DFT results

| Crystal | Symmetry | System | Theory | Remark | Result |
|---|---|---|---|---|---|
| Si2H8N2 | P21/c | at 2 GPa | r²SCAN+D3(BJ) | - | directional harmonic mean hole mass ⟨1/m_h*⟩⁻¹ 2.382 m_0 |
| V₄Co₅Sb₅ | I4̄ | biaxial ε_∥ = -1%, (100) plane | GGA-PBEsol | doubtful | directional harmonic mean hole mass ⟨1/m_h*⟩⁻¹ 1.658 m_0 |
| NaLiHfF₆ | P312 | - | GGA-PBEsol | doubtful | directional harmonic mean hole mass ⟨1/m_h*⟩⁻¹ 2.473 m_0 |
| C₁₀H₄N₂S₂ | P1̄ | biaxial ε_∥ = +0.5%, (010) plane | rVV10 | - | directional harmonic mean hole mass ⟨1/m_h*⟩⁻¹ 1.756 m_0; energy relative to the unstrained structure 0.038 meV per atom; direction-averaged in-plane stress σ_ip (positive for tension) 0.099 GPa |
| C₅H₆N₄O | P2₁ | - | r²SCAN+D3(BJ)-ATM | doubtful | directional harmonic mean hole mass ⟨1/m_h*⟩⁻¹ 7.928 m_0 |
| Cs₂CdTiO₄ | I4̄ | - | AM05 | doubtful | directional harmonic mean hole mass ⟨1/m_h*⟩⁻¹ 2.628 m_0 |
| CaTiCl₆ | R3̄ | - | r2SCAN meta-GGA | - | directional harmonic mean hole mass ⟨1/m_h*⟩⁻¹ 1.403 m_0; G_VRH 13.92 GPa; Young's modulus (Voigt–Reuss–Hill average) 34.23 GPa; C11 37.28 GPa; C12 6.34 GPa |
| CuAl₃As₂Te₂ | P4̄m2 | - | mBJ | doubtful | directional harmonic mean hole mass ⟨1/m_h*⟩⁻¹ 0.459 m_0 |
| AgC₂N₃ (silver(I) dicyanamide) | Cmcm | uniaxial strain ε = +2% along [001] | r2SCAN meta-GGA | doubtful | directional harmonic mean hole mass ⟨1/m_h*⟩⁻¹ 1.231 m_0 |
| S (sulphur) | P2₁/c | - | AK13 | doubtful | directional harmonic mean hole mass ⟨1/m_h*⟩⁻¹ 2.881 m_0 |
| NaBe₄As₃ | R3̄m | - | r2SCAN meta-GGA | - | directional harmonic mean hole mass ⟨1/m_h*⟩⁻¹ 0.337 m_0 |
| CsMg₂Cd₂As₃ | Pmmm | - | v2-sregTM | - | directional harmonic mean hole mass ⟨1/m_h*⟩⁻¹ 0.337 m_0 |